| compound | symmetry | functional | result |
|---|---|---|---|
| trigonal CsSnVBr₆ | P312, trigonal | r2SCAN+U+rVV10 | EFG tensor eigenvalue Vzz for Cs -6.19 ×10²¹ V/m²; η of the EFG at Cs 0.00; absolute value of the nuclear quadrupole coupling constant of cesium 0.513 MHz; highest zero-field quadrupole resonance frequency of the Cs nuclei 0.110 MHz; EFG tensor eigenvalue Vzz for Sn 1.57 ×10²¹ V/m²; η of the EFG at Sn 0.00 |
| monoclinic Dy₂OS₂ | P2₁/c, monoclinic | r²SCAN | EFG tensor eigenvalue Vzz for O -1.08 ×10²¹ V/m²; η of the EFG at O 0.40; absolute value of the nuclear quadrupole coupling constant of oxygen 0.670 MHz; highest zero-field quadrupole resonance frequency of the O nuclei 0.195 MHz |